DFT results

Task: estimate the r2SCAN+SOC result for gadolinium on the niobium site in niobium monoxide (Pm-3m) (1 in 12).
Answer: density of states N(E) averaged over approximately E_F ± 0.4 eV 0.301 states/eV per atom, net spin magnetisation per cell 6.979 Bohr magnetons, largest local magnetic moment (spin contribution) 6.769 Bohr magnetons and magnitude of the largest atomic orbital magnetic moment 0.006 Bohr magnetons

Task: estimate the SevenNet-0 (machine-learned potential) result for Hf2NiSi2 (C2/m).
Answer: V/N 15.7 Å^3/atom

Task: estimate the r2SCAN+rVV10 result for Fe2Co4InGa (P4/mmm).
Answer: total magnetic moment per atom 1.33 μB per atom

Task: estimate the LDA result for Al substituting for Ga (site 2 of 3) in Sr2Au3Ga4Sb (C222) (1 in 12).
Answer: density of states N(E) averaged over approximately E_F ± 0.4 eV 0.369 states/eV per atom